Calculated properties

r2SCAN gives Hf₂Co₃BeSi₄ (space group #115) a ΔE_f of -0.6 eV per atom.